Simulation summary

Within SG4, Ru2Ti (Cmmm) is found to have a ΔHf of -0.24 eV atom⁻¹.
Within r²SCAN, Zn2CdSe2Te (P3m1) is found to have a ΔHf of -0.66 eV atom⁻¹.
Within rev-vdW-DF2, Ga4AlAsBi4 (R3m) (remark: doubtful: it includes the strain energy of another functional's geometry) is found to have a ΔHf of 0.02 eV atom⁻¹.
Sn4YSr (I-4m2) was studied in r2SCAN+SOC, where its ΔHf equals -0.43 eV atom⁻¹.
Within PBEsol, Pt3Mo (Pmmm) is found to have a ΔHf of -0.28 eV atom⁻¹.
Within HSE06, FeAuI4 (I-4) (remark: not the ground state; doubtful: it includes the strain energy of another functional's geometry) is found to have a ΔHf of -0.40 eV atom⁻¹.
Hf2GeTiO8 (Cmmm) was studied in N12, where its ΔHf equals -2.87 eV atom⁻¹.
Within r²SCAN, Ir2Ru4WTa (C2/m) is found to have a ΔHf of -0.29 eV atom⁻¹.
In2ScAsS3 (Cm) was studied in LDA, where its ΔHf equals -0.78 eV atom⁻¹.
ZnHg3Te4 (R3m) was studied in optB88-vdW, where its ΔHf equals -0.16 eV atom⁻¹.
Within r²SCAN, InAu2SnSb2 (P-4m2) is found to have a ΔHf of -0.01 eV atom⁻¹.
Within PBEsol, NiTe2 (Pnnm) is found to have a ΔHf of -0.21 eV atom⁻¹. Experiment gives NiTe2 (P-3m1) a formation enthalpy of -21 kcal/mol (298 K).
Within SCAN+rVV10, AlZrSe (P4/nmm) is found to have a ΔHf of -0.97 eV atom⁻¹.
GaPtRuGe (F-43m) was studied in HSE06 (remark: doubtful: it includes the strain energy of another functional's geometry), where its ΔHf equals -0.31 eV atom⁻¹.
Within LDA, Al5NP4 (Imm2) (remark: doubtful: it includes the strain energy of another functional's geometry) is found to have a ΔHf of -0.72 eV atom⁻¹.
SnCu4In (F-43m) was studied in HSE06 (remark: doubtful: it includes the strain energy of another functional's geometry), where its ΔHf equals -0.02 eV atom⁻¹.
VMg2O3 (C2/m) was studied in r²SCAN, where its ΔHf equals -2.72 eV atom⁻¹.
ordered WNbTe2.5Se1.5 (Pm) was studied in optB88-vdW, where its ΔHf equals -0.42 eV atom⁻¹.
Within WC, Zn2Ge (Fm-3m) is found to have a ΔHf of 0.18 eV atom⁻¹.
SnInSb2 (Cmmm) was studied in mBEEF, where its ΔHf equals 0.02 eV atom⁻¹.
Within optB88-vdW, HfZrTiTe3S3 (P1) is found to have a ΔHf of -1.30 eV atom⁻¹.
Within PBEsol, Rb2Sb2STe3 (P1) is found to have a ΔHf of -0.52 eV atom⁻¹.
InAl5P3Bi3 (P3m1) was studied in PBEsol, where its ΔHf equals -0.07 eV atom⁻¹.
Within PBEsol, Zn4HfAl (P6/mmm) is found to have a ΔHf of -0.18 eV atom⁻¹.